Computed values

Formula & Case & Theory & Remark & Result \\
\hline
amorphous InGaZnO$_4$ & O atom (bonded to 2 In and 1 Ga; 3.07 Å from the defect) at an O vacancy (charge +2; the missing O was bonded to 2 In, 1 Ga and 1 Zn; nearest metals Zn at 2.5 Å, In at 2.5 Å, Ga at 2.7 Å, In at 2.8 Å and Zn at 3.1 Å) & LAK on r²SCAN geometries & such values missed their lab check; a learned potential made the glass & ¹⁷O C_Q 5.74 MHz \\
α-cristobalite SiO2(101) with 4.9 single silanols per nm² & surface O atom (bonded to Si, and to Si of the adsorbate; level with the adsorbate-free surface's top heavy atom) beside the adsorbed product of the step O-H* + SiMe2(NMe2)2 → O-SiMe2(NMe2)* + HNMe2, coverage 0.61 per nm² & r²SCAN on r²SCAN+rVV10 geometries & the product may have lower forms & ground-state QTAIM charge of O -1.63 e; final-state Bader charge of O, including the core-hole charge -0.91 e \\